When the etch step (*N)2(*NH)Si(OCH3) + HF(g) → (*N)2(*NH)SiF + CH3OH(g) (HF replacing OCH3) on β-Si3N4(0001) surface with 6.0 NH2 groups and 6.0 NH groups per nm² (1.50 nm² supercell) is calculated with r²SCAN+rVV10 (remark: charges from the smooth valence density), the Bader charge of the reacting Si atom at the transition state is 3.08 e, the Bader charge of the reacting O atom at the transition state is -1.32 e, the Bader charge of the reacting F atom at the transition state is -0.81 e and the Bader charge of the reacting H atom at the transition state is 0.70 e.

We ran r²SCAN+rVV10 on the reaction [C2F3O2]* + MoCl5 → Cl* + [C2F3O2]MoCl4 at a full inhibitor layer of CF3COOH (bound by CF3COOH + OH* → C2O2F3* + H2O; 3.4 per nm²), less one molecule per cell, on amorphous SiO2 with 4.1 OH per 100 Å² of surface (1.45 nm² surface unit cell) (remark: one patch of a glass that a learned potential made; the slab has a lower form) and found that its Bader charge of the reacting Si atom at the transition state is 3.25 e, its Bader charge of the reacting O atom at the transition state is -1.23 e, its Bader charge of the reacting Mo atom at the transition state is 2.16 e and its Bader charge of the reacting Cl atom at the transition state is -0.64 e.